1. non-crystalline Al20.6Zr14.3Hf1.8O63.2: r²SCAN+rVV10 (remark: a learned potential made the glass) material density 4.534 g cm⁻³, Young's modulus E 144 GPa, cation coordination number (mean) 5.38, mean bond length 1.975 Å, formation energy per atom (E_form) -3.42 eV/atom
2. non-crystalline In16.4Zn15.5Ga11.2O56.9: r²SCAN+rVV10 (remark: a learned potential made the glass) material density 6.064 g cm⁻³, Young's modulus E 109 GPa, cation coordination number (mean) 4.86, mean bond length 2.042 Å, formation energy per atom (E_form) -1.77 eV/atom
3. non-crystalline Zr19.3Ti10Si4O66.7: r²SCAN+rVV10 (remark: a learned potential made the glass) material density 4.702 g cm⁻³, Young's modulus E 128 GPa, cation coordination number (mean) 5.93, mean bond length 2.035 Å, formation energy per atom (E_form) -3.46 eV/atom
4. a-NiMgSi (atomic ratio Ni:Mg:Si = 70:22:8): r²SCAN (remark: a learned potential made the glass) material density 6.621 g cm⁻³, average coordination number 12.2, mean bond length 2.575 Å, formation energy per atom (E_form) -0.0996 eV/atom
5. non-crystalline In14.5Sn11.4Mg7Ga6.3O60.9: r²SCAN+rVV10 (remark: a learned potential made the glass) material density 6.016 g cm⁻³, Young's modulus E 118 GPa, cation coordination number (mean) 5.45, mean bond length 2.074 Å, formation energy per atom (E_form) -1.97 eV/atom
6. non-crystalline Ta17.4Ti8.2Sr7.2O67.2: r²SCAN+rVV10 (remark: a learned potential made the glass) material density 6.380 g cm⁻³, Young's modulus E 84.9 GPa, cation coordination number (mean) 6.08, mean bond length 2.135 Å, formation energy per atom (E_form) -3.20 eV/atom
7. non-crystalline InTe (atomic ratio In:Te = 11:89): r²SCAN+rVV10 (remark: a learned potential made the glass) material density 5.726 g cm⁻³, Young's modulus E 19.6 GPa, average coordination number 2.62, mean bond length 2.866 Å, formation energy per atom (E_form) 0.00821 eV/atom
8. non-crystalline Si–B–O–N (22.7 at.% Si, 17.8 at.% B, 34.5 at.% O and 25 at.% N): r²SCAN+rVV10 (remark: a learned potential made the glass) material density 2.439 g cm⁻³, Young's modulus E 115 GPa, cation coordination number (mean) 3.55, mean bond length 1.587 Å, formation energy per atom (E_form) -1.94 eV/atom
9. non-crystalline Al26.4Ti9.4Hf1.9O62.3: r²SCAN+rVV10 (remark: a learned potential made the glass) material density 3.730 g cm⁻³, Young's modulus E 152 GPa, cation coordination number (mean) 4.96, mean bond length 1.868 Å, formation energy per atom (E_form) -3.26 eV/atom
10. non-crystalline Sn16.4Al7.4W6.4Zn3.4O66.4: r²SCAN+rVV10 (remark: a learned potential made the glass) material density 6.021 g cm⁻³, Young's modulus E 110 GPa, cation coordination number (mean) 5.33, mean bond length 1.969 Å, formation energy per atom (E_form) -2.12 eV/atom
11. non-crystalline GeAsSe (atomic ratio Ge:As:Se = 29:30:41): r²SCAN+rVV10 (remark: a learned potential made the glass) material density 4.595 g cm⁻³, Young's modulus E 26.2 GPa, average coordination number 2.86, mean bond length 2.438 Å, formation energy per atom (E_form) -0.0737 eV/atom
12. non-crystalline Si–Ba–O–N (25.5 at.% Si, 17 at.% Ba, 36.8 at.% O and 20.7 at.% N): r²SCAN+rVV10 (remark: a learned potential made the glass) material density 4.143 g cm⁻³, Young's modulus E 72.6 GPa, cation coordination number (mean) 5.30, mean bond length 2.311 Å, formation energy per atom (E_form) -2.43 eV/atom
13. amorphous Hf85Al15 oxynitride with 13% N: r²SCAN+rVV10 (remark: a learned potential made the glass) material density 8.803 g cm⁻³, Young's modulus E 148 GPa, cation coordination number (mean) 5.95, mean bond length 2.077 Å, formation energy per atom (E_form) -3.36 eV/atom
14. amorphous Si66Mg26La8 oxide: r²SCAN+rVV10 (remark: a learned potential made the glass) material density 2.922 g cm⁻³, Young's modulus E 79.2 GPa, cation coordination number (mean) 4.44, mean bond length 1.853 Å, formation energy per atom (E_form) -3.05 eV/atom
15. non-crystalline Ta15.7Ti15.1O69.3: r²SCAN+rVV10 (remark: a learned potential made the glass) material density 6.118 g cm⁻³, Young's modulus E 104 GPa, cation coordination number (mean) 5.66, mean bond length 1.944 Å, formation energy per atom (E_form) -3.14 eV/atom
16. non-crystalline Hf17.2Ti10.3Y6.9O65.5: r²SCAN+rVV10 (remark: a learned potential made the glass) material density 7.048 g cm⁻³, Young's modulus E 136 GPa, cation coordination number (mean) 6.32, mean bond length 2.112 Å, formation energy per atom (E_form) -3.64 eV/atom